Simulation summary

When TlSbS2 (C2/c, No. 15) is calculated with HSE, the net spin moment is 0.0 μ_B/atom.

When LuAgZnS3 (R3m, No. 160) is calculated with r²SCAN, the volume is 22 Å³/atom.

When Li3Cu3V2Se8 (R3m, No. 160) is calculated with r2SCAN, averaged at 300 K, the average hole effective mass is 1.455 mₑ.

When ScPtAs (F-43m, No. 216) is calculated with r²SCAN, the ΔH_f is -1.3 eV per atom.